LDA gives monoclinic Hf2TeSe (space group Pc, No. 7) (remark: doubtful: it includes the strain energy of another functional's geometry) an enthalpy of mixing ΔH_mix from the I41md end members HfSe and HfTe of 61.58 meV atom⁻¹.

N12-SX predicts that monoclinic Hf4TeSe3 (space group C2, No. 5) (remark: doubtful: it includes the strain energy of another functional's geometry) has an enthalpy of mixing ΔH_mix from the I41md end members HfSe and HfTe of 47.68 meV atom⁻¹.